Simulation summary

CsNa3C24 [P-6m2] / r²SCAN / density: 2.08 g/cm³ / energy above competing phases: 43 meV/atom / cohesive energy: 6.65 eV/atom / states at Fermi level: 0.18 per eV per atom